r2SCAN+rVV10 gives Cu3PSeS3 (Pc) a magnetic moment per atom of 0.00 μB/atom.